Computed values

With r2SCAN-D4//ωB97X-D3(BJ), we obtain for the reaction As(O)H(g) → AsH(g) + O(g) (remark: not checked against measurements) a BDE at 0 K of 4.57 eV.
Calculations on electron ionization of gaseous RhH(PF3)2 with neutral loss of RhH(PF3) to leave PF3⁺ and 2 free electrons with r2SCAN-D4//ωB97X-D3(BJ) (remark: not checked against measurements) yield a thermodynamic threshold energy at 0 K of 12.71 eV.
With PBEsol ΔSCF on r2SCAN+rVV10 geometries, we obtain for a C atom (in C5H5; bonded to H and 2 C, and to Rh of the surface; one of 5 alike) of the adsorbed product of the step RuCp2 → Ru(C5H5)* + C5H5* on uncovered (111) face of rhodium (surface coverage 1.01 nm⁻²) (remark: not checked against measurements; the product may have lower forms) a C 1s core-level shift relative to C bonded to H, 2 C and Ru in gas-phase RuCp2 (adsorbate-free surface's work function added) of -0.62 eV.
With rev-vdW-DF2//r2SCAN+rVV10, we obtain for MeCHO adsorbed on Si0.5Ge0.5(100)-(2×1), with one H on each dimer atom (undissociated, 0.82 molecules/nm²) (remark: not checked against measurements; one random arrangement of the alloy; at best metastable, as a reacted form is lower in r2SCAN+rVV10) a ΔE_ads (negative means binding) of -0.28 eV.
With harmonic transition-state theory on optB88-vdW//rev-vdW-DF2, we obtain for the reaction Mo(PhEt)2* → Mo(cyclo[C(CHCH3)CHCHCHCHCH])(PhEt)* + H* on Mo(110) precovered with 4.6 O per nm² (1.75 nm² cell, PhEt: ethylbenzene) (remark: the same calculation in rev-vdW-DF2 missed its lab check on clean surfaces' barriers; any barrier to entering the layer is left out; may be too fast, as any rise to the separated fragments isn't counted) a log10 of the unblocked reaction probability per gas-surface encounter at 300 °C (no blocking by the layer) of 0.0.
Calculations on the Si-N cleavage reaction in the SiN_x wet etch by aqueous H3PO4 (model cluster SiH(OH)2-NHSiH3) (1 M etchant, 3 more waters treated explicitly, associative channel) with LC-ωPBE-D3(BJ)/SMD//B3LYP-D4 (remark: this method missed its lab check) yield a ΔG(separated reactants → reactant complex) at 25 °C of 26.4 kJ/mol, a first transition-state free energy with respect to infinitely separated reactants (silicon–oxygen bond formation and hydrogen transfer, 25 °C) of 40.9 kJ/mol, a ΔG(INT) vs. separated reactants (adduct, 25 °C) of 2.0 kJ/mol, a Gibbs free energy of TS2 (Si–N bond cleavage) relative to the separated reactants at 25 °C of 12.4 kJ/mol and a ΔG of the product complex vs. separated reactants (25 °C) of -38.3 kJ/mol.
Calculations on the reaction O-H* + HfI4 → O-HfI3* + HI on a-SiO2 with a surface OH coverage of 4.1 per nm² (surface cell area 1.45 nm², p = 10 Pa) with transition-state theory on r2SCAN+rVV10 (remark: this method missed its lab check on sticking probabilities; one patch of a glass that a learned potential made; the adsorbed and transition states count from slightly different forms of the surface; the slab has a lower form) yield a log₁₀ of the net reaction rate per surface site (s⁻¹) at 150 °C, side reactions ignored of 4.0, a log₁₀ of the net reaction rate per surface site (s⁻¹) at 250 °C, side reactions ignored of 3.9, a log₁₀ of the net reaction rate per surface site (s⁻¹) at 350 °C, side reactions ignored of 3.9 and a log₁₀ of the net reaction rate per surface site (s⁻¹) at 450 °C, side reactions ignored of 3.8.
Calculations on ClF3 on unpassivated CoSi2(111), Si-Co-Si trilayer-terminated (coverage 0.91 per nm², reacted: split into Cl (on Si) and 3 × F (on Si), 3 Cl-F bonds opened) with vdW-DF2 (remark: the slab relaxes otherwise than in r2SCAN+rVV10; distant slab atoms move, so it may depend on the cell's size) yield a shortest bond length between an F atom of the adsorbate and an Si atom of the surface of 1.64 Å.
Calculations on the ligand transfer F* + HCl → Cl* + HF, which hands Cl to a top Al atom (originally bonded to 2 O and 2 F) on surface-fluorinated α-Al2O3(0001), 10.2 F nm⁻² (1.37 nm² supercell) with RPBE//r2SCAN+rVV10 (remark: not checked against measurements; the starting site has a lower form) yield an E_ads of the reactant prior to reaction (more negative = stronger binding) of 0.15 eV, a ΔE_rxn (separated reactants → separated products) of 0.25 eV, a ΔE from separated reactants to adsorbed products, prior to desorption of 0.46 eV and a product desorption energy of -0.21 eV.
Calculations on a free-standing (001) film of 2 cation layers cut from polar orthorhombic (Pca21) HfO2 (polar axis c, with 1 × (F⁻ added on the positive face and O replaced by F on the negative face) per 26 Å² cell, faces named by its polarization as cut) with r2SCAN on r2SCAN+rVV10 geometries (remark: not checked against measurements) yield a relative energy of the parent bulk polymorph, referenced to bulk monoclinic P21/c of 61.7 meV per cation.
With ωB97M-V//ωB97X-D3(BJ), we obtain for the gas-phase dissociation SnMe(CF3) → Sn(CF3) + CH3 (remark: not checked against measurements) a BDE at 0 K of 2.43 eV.
With HSE06-D3(BJ) on r2SCAN+rVV10 geometries, we obtain for a bilayer of GaSe-type Ga2SSe (Se-Ga-Ga-S from the bottom) on H-MoTe2 in AbA CaaC stacking (stacking order: bottom → top, anions: uppercase, in-plane lattices: strained to match) (remark: not checked against measurements) an electrostatic potential of the top vacuum region relative to the bottom one of -137.1 mV.
Calculations on (111) cleavage with Cd replacing Al atoms at the fracture plane in Al in Fm-3m (Γ_Cd = 3.63 nm⁻² (1 per 4 primitive 2D cells), cell charge q = 0, cleaved between atomic planes spaced by 2.30 Å) with RPBE on rescaled r2SCAN geometries (remark: not checked against measurements) yield a Griffith work of fracture after relaxation (both fracture surfaces together) of 1.115 J m-2.
Calculations on an N atom (bonded to 2 C and Zr; one of 2 alike) of intact adsorbed Zr(NMe2)4 on unpassivated silicon (100) in the p(2×2) tilted-dimer structure (surface coverage 0.85 nm⁻²) with HSE06 ΔSCF on r2SCAN+rVV10 geometries (remark: its lab check passed, but had no case like this) yield a N 1s binding energy (referenced to the vacuum level of the adsorbate-free surface, calibrated to one measured line) of 403.02 eV.
With ωB97M-V//ωB97X-D3(BJ), we obtain for the gas-phase dissociative ionization e⁻ + BCl2(NHMe) → BCl(NHMe)⁺ + Cl + 2 e⁻ (remark: not checked against measurements) a thermodynamic threshold energy at 0 K of 11.75 eV.
Calculations on an Al atom (bonded to 3 Cl, and to 3 N of the surface) of intact adsorbed AlCl3 on AlN(0001) with three NH2 and one NH3 per four outermost Al atoms, one on each (surface coverage 1.00 nm⁻²) with r2SCAN ΔSCF on r2SCAN+rVV10 geometries (remark: not checked against measurements; the slab has an unscreened polarization field) yield an Al 2p3/2 binding energy shift relative to Al bonded to 3 Cl in gas-phase AlCl3 of -5.01 eV, an initial-state term of ΔEB(Al 2p3/2) relative to Al attached to 3 Cl in AlCl3 gas of -3.53 eV and a final-state contribution to the Al 2p3/2 core-level shift relative to Al bonded to 3 Cl in gas-phase AlCl3 of -1.48 eV.